Na2Ag2ThTe4 [C2/m]; r2SCAN+rVV10; mean Bader basin volume (Na) 10.8 Å³; mean Bader basin volume (Ag) 21.9 Å³; mean Bader basin volume (Th) 23.3 Å³; mean Bader basin volume (Te) 43.9 Å³